First-principles data

tetragonal Pd₅TlSb (palladium thallium antimonide) (P4/mmm, tetragonal) by r²SCAN => electric field gradient Vzz at Tl -1.46 ×10²¹ V/m², Tl-site field-gradient asymmetry parameter 0.00, electric field gradient Vzz at Sb -3.85 ×10²¹ V/m², Sb-site field-gradient asymmetry parameter 0.00, unsigned quadrupole coupling constant (QCC) of Sb 50.6 MHz, highest-frequency Sb NQR line 15.2 MHz
orthorhombic Rb₂TiO₃ (rubidium titanium oxide) (Cmcm, orthorhombic) by r²SCAN => unsigned quadrupole coupling constant (QCC) of Ti 11.0 MHz, highest-frequency Ti NQR line 2.21 MHz
cubic AlTi₄Se₄S₄ (F-43m, cubic) by r²SCAN => electric field gradient Vzz at Al 0.00 ×10²¹ V/m², electric field gradient Vzz at Ti 1.77 ×10²¹ V/m², Ti-site field-gradient asymmetry parameter 0.00, unsigned quadrupole coupling constant (QCC) of Ti 10.6 MHz, highest-frequency Ti NQR line 2.26 MHz, electric field gradient Vzz at Se 10.5 ×10²¹ V/m²
monoclinic CaPd₃Al intermetallic (Cm, monoclinic) by r²SCAN => hyperbolic bandwidth 0.00 eV, average interband ε₂ between 800 and 2500 nm 34
cubic Mg₂IrPt intermetallic (Fm-3m, cubic) by r²SCAN => mean atomic volume 14.9 A^3/atom
triclinic Sn(PO₄)(OH) (P-1, triclinic) by r²SCAN => r2SCAN band gap before spin-orbit correction 4.11 eV
monoclinic BiAuOS (C2/m, monoclinic) by r²SCAN => mean atomic volume 18.7 A^3/atom
orthorhombic YbNiAl₂ intermetallic (Cmcm, orthorhombic) by r²SCAN => unscreened Drude ħω_p 3.24 eV, lowest principal unscreened plasma frequency 2.92 eV, first (lowest) plasmon energy 15.29 eV, localized surface plasmon resonance quality factor −ε1/ε2 at 633 nm 0.12, solar-weighted absorptance of an optically thick sample 41 %, luminous transmittance T_lum for a 10 nm thin film 28 %
rhombohedral RhPt₂Ge₄ (rhodium platinum germanide) (R-3m, rhombohedral) by r²SCAN => enthalpy of formation -0.37 eV atom⁻¹
K2MnBr4 (P21/m) by r²SCAN+U+rVV10 shifted to the HSE06 gap => direct absorption onset at α = 1 μm⁻¹ 5.07 eV, theoretical absorption onset relative to the band gap 0.19 eV, direct absorption onset at α = 10 μm⁻¹ 5.86 eV, α_dir(589 nm) 0.00 per μm, η_max of an ideal 0.5 μm thick solar cell (direct transitions only) 0.0 %
trigonal Cs₂RbAs₂Cl₉ (P-3m1, trigonal) by r²SCAN+rVV10 => enthalpy of formation -1.59 eV atom⁻¹
triclinic C₁₀H₁₄B₂Cl₄N₂O₄Pt (P-1, triclinic) by r²SCAN+rVV10 => average Bader volume per N atom 13.4 Å^3, average Bader volume per H atom 4.2 Å^3, average Bader volume per Pt atom 21.3 Å^3, average Bader volume per B atom 2.0 Å^3, average Bader volume per C atom 10.9 Å^3, average Bader volume per O atom 19.1 Å^3